isolated neutral Mg–K diatomic system, lowest electronic state found, head-on collision, vs. center-of-mass energy by scalar-relativistic r²SCAN (remark: not checked against measurements) => r_min at 1 eV 2.595 Å, r_min at 3 eV 2.089 Å, r_min at 10 eV 1.587 Å, r_min at 30 eV 1.252 Å, r_min at 100 eV 0.903 Å, r_min at 300 eV 0.626 Å
an isolated pair of neutral K and Ir atoms, lowest electronic state found, head-on collision, by centre-of-mass energy by scalar-relativistic LDA (remark: not checked against measurements) => r_min at 300 eV 0.842 Å, r_min at 1000 eV 0.615 Å, r_min at 3000 eV 0.4358 Å
an isolated pair of neutral Cu and Br atoms, lowest electronic state found, head-on collision, by centre-of-mass energy by scalar-relativistic PBE0 (remark: not checked against measurements) => r_min at 1 eV 1.649 Å, r_min at 3 eV 1.581 Å, r_min at 10 eV 1.436 Å, r_min at 30 eV 1.242 Å, r_min at 100 eV 1.001 Å, r_min at 300 eV 0.797 Å
isolated neutral P–Rh diatomic system, lowest electronic state found, head-on collision, vs. center-of-mass energy by scalar-relativistic CCSD(T) (remark: not checked against measurements) => r_min at 1 eV 1.585 Å, r_min at 3 eV 1.528 Å, r_min at 10 eV 1.402 Å, r_min at 30 eV 1.227 Å, r_min at 100 eV 0.997 Å, r_min at 300 eV 0.777 Å